Computed values

Mg(SCN)2 (space group Pm) by r2SCAN → magnetic moment 0.0 μB per atom